First-principles data

HSE06 gives the (0 0 1) surface plane of Mg₂TeSe (I4̄2d) (terminated by a half-occupied layer of Mg over TeSe, from the bulk band edges) an electron affinity χ of 3.62 eV.

r2SCAN+rVV10 predicts that the (1 1 1) surface plane of thallium chloroplatinate (Tl₂PtCl₆) (Fm3̄m) (terminated by TlCl₃ over Pt, from the bulk band edges) has an electron affinity χ of 5.39 eV.

r2SCAN+U predicts that the (0 0 1) surface plane of manganese(III) hydrogen pyrophosphate (MnHP₂O₇) (P2₁/c) (terminated by Mn over HO₄, from the bulk band edges) has an electron affinity χ of 5.90 eV.

r²SCAN gives the (0 1 0) surface plane of AgScCr₂O₈·2H₂O (P1̄) (terminated by H over a half-occupied layer of O₂H₂ and O, from the bulk band edges) an electron affinity χ of 4.57 eV.

HSE06 gives the (112̄0) surface plane of Mn₃WO₆ (R3̄) (terminated by a half-occupied layer of Mn over 2 O, from the bulk band edges) an electron affinity χ of 2.08 eV.

HSE06 gives the (0 0 1) surface plane of AuSb₂F₁₂ (P1̄) (terminated by F over F and SbF, from the bulk band edges) an electron affinity χ of 7.45 eV.

HSE06 gives the (10-14) surface of MgHfO3 (R-3) (ending in half a plane of O over 2 O and MgHf, from the bulk band edges) an electron affinity χ of 1.62 eV.

r²SCAN gives the (0 1 0) surface plane of FeSbS (P2₁/c) (terminated by SbS over Fe, from the bulk band edges) an electron affinity χ of 4.24 eV.

HSE06 predicts that the (10-10) surface of K6Na3AlSb4 (P63/mmc) (ending in Na over Al, from the bulk band edges) has an electron affinity χ of 1.61 eV.

r2SCAN+U predicts that the (2 0 1̄) surface plane of SrNi₂(PO₄)₂·2H₂O (C2/m) (terminated by a half-occupied layer of SrNi₂ over 2 O, from the bulk band edges) has an electron affinity χ of 1.55 eV.

As measured, BaTiO3 (phase not stated) has an electron affinity of 3.82 eV (conduction band minimum relative to vacuum). HSE06 gives the (1 0 0) surface plane of cubic barium titanium oxide (terminated by TiO₂ over BaO, from the bulk band edges) an electron affinity χ of 4.47 eV.

HSE06 gives the (1 0 0) surface plane of Cu₅Sc₅O₁₃ (P1) (terminated by Cu over O, from the bulk band edges) an electron affinity χ of 4.87 eV.